Simulation summary

According to PET-OMAD-S (machine-learned potential), TiTaPtAl₃ [Amm2, orthorhombic] has a bulk modulus of 147 GPa. According to HISS, a CdHg₄SeTe₄(010) slab [Imm2, orthorhombic] (slab thickness = 4.6 Å) has a theoretical band gap of 1.96 eV.